DFT results

Compound  Symmetry  Functional  Remark  Result
Mg2RhZn6  P-3m1  DFT (r2SCAN)  -  interband ε2 at 3 eV 14; interband ε2 at 5 eV 4.0
Cu2PdSiSe4  No. 121  DFT (r2SCAN)  -  B0 75 GPa
Gd4SnSe3  No. 139  r²SCAN+rVV10  -  V/N 26 Å³/atom
SrPd2Bi  No. 59  r²SCAN+rVV10  metallic, and in good metals electrons carry most of the heat  bulk modulus divided by modulus of rigidity 2.83; longitudinal sound velocity 2.86 km s⁻¹; vt 1.40 km s⁻¹; Debye sound velocity vD 1.57 km s⁻¹; θ_Debye 162 K; amorphous limit of the lattice thermal conductivity 0.38 W m⁻¹ K⁻¹